Simulation summary

Task: estimate the DFT (PBEsol) result for trigonal Ga$_2$InN$_4$Y (#156).
Answer: hole mass (harmonic mean over directions) 0.663 m_e, shear modulus (Hill average) 39.63 GPa, Young's modulus (Hill average) 108.8 GPa, elastic constant C11 224.2 GPa and elastic constant C12 95.20 GPa